Formula & System & Method & Remark & P 2p3/2 core-level shift relative to P bonded to O and 3 Cl in gas-phase POCl$_3$ [eV] \\
\hline
a-SiO$_2$ (4.1 OH/nm²) & P atom (in ClOP; bonded to O and Cl, and to 2 O of the surface) of the adsorbed product of the step O-H* + O-POCl2* → (O)2POCl* + HCl (earlier: POCl3 binds at O-H and loses Cl as HCl), surface concentration Γ = 0.69 nm⁻² & HSE06 ΔSCF on r2SCAN+rVV10 geometries & not checked against measurements; one small patch, and a learned potential made the glass; the surface is metastable, as it has a lower form; the product may have lower forms & -0.28 \\